ωB97X-D3(BJ) run on NbI5 + SiH(CH3)3 → NbHI4 + SiI(CH3)3 (gas-phase ligand exchange) finished: reaction entropy at 298 K and 1 bar = 9.0 J/(mol K), zero-point contribution to the reaction enthalpy = 0.9 kJ/mol
ωB97X-D3(BJ) run on Si(CH3)4 + GeH2 → CH3GeH2Si(CH3)2CH3 (insertion, gas phase) finished: reaction entropy at 298 K and 1 bar = -130.3 J/(mol K), zero-point contribution to the reaction enthalpy = 14.1 kJ/mol
ωB97X-D3(BJ) run on gas-phase HI activation by Ru(CH2CHCH2)2 through oxidative addition to yield RuH(CH2CHCH2)2I (remark: a species has a lower, rearranged form) finished: reaction entropy at 298 K and 1 bar = -149.8 J/(mol K), zero-point contribution to the reaction enthalpy = 19.6 kJ/mol
ωB97X-D3(BJ) run on gas-phase formation of Hf(CH3CH2O)F3 and HF from HfF4 and CH3CH2OH by protonolysis finished: reaction entropy at 298 K and 1 bar = 2.9 J/(mol K), zero-point contribution to the reaction enthalpy = -6.5 kJ/mol
ωB97X-D3(BJ) run on the gas-phase reaction SiCl(CH3)3 + Si(OH)(OSiH3)3 → Si(OH)(CH3)3 + SiCl(OSiH3)3, second reactant: a molecular model of a lone silanol; surface modeled: silica finished: reaction entropy at 298 K and 1 bar = 4.5 J/(mol K)
ωB97X-D3(BJ) run on TiF4 + BBr3 → TiBrF3 + BBr2F (gas-phase ligand exchange) finished: reaction entropy at 298 K and 1 bar = 20.6 J/(mol K), zero-point contribution to the reaction enthalpy = 2.1 kJ/mol
ωB97X-D3(BJ) run on the gas-phase oxidative addition RhCp + Cl2 → RhCpCl2 finished: reaction entropy at 298 K and 1 bar = -144.7 J/(mol K), zero-point contribution to the reaction enthalpy = 9.6 kJ/mol
ωB97X-D3(BJ) run on the gas-phase protolysis SiBr4 + CH3SH → SiBr3SCH3 + HBr finished: reaction entropy at 298 K and 1 bar = -2.6 J/(mol K), zero-point contribution to the reaction enthalpy = -3.8 kJ/mol